Simulation summary

* Ba2CaOsN4 (space group Pmmn): HSE06 computed VBM–CBM gap 1.04 eV